Calculated properties

crystal, space group, functional, result
LiAgThTe3, "Cmcm, No. 63", r2SCAN+rVV10, mean Bader charge (Li) 0.92 e; mean Bader charge (Ag) -0.10 e; mean Bader charge (Th) 2.01 e; mean Bader charge (Te) -0.94 e
Sr4AlBi4, "P42/nmc, No. 137", r2SCAN+rVV10, mean Bader basin volume (Sr) 22.1 Å³; mean Bader basin volume (Al) 12.4 Å³; mean Bader basin volume (Bi) 56.8 Å³
bismuth scandate, "R3c, No. 161", r2SCAN+SOC, valence spin splitting 8 meV; conduction spin splitting 240 meV; conduction spin splitting coefficient α 0.99 eV Å
Ba8Au2Si, "Cm, No. 8", r²SCAN, net magnetic moment 0.0 μB/atom